Simulation summary

Formula & Theory & Remark & Electron barrier [eV] & Hole barrier [eV] \\
\hline
body-centered cubic niobium(110)/orthorhombic lanthanum scandate (001), coincidence cell 2 & r2SCAN+rVV10 with HSE06 band edges & this method failed a lab check: a barrier's change between two metals on one substrate & 1.47 & 4.37 \\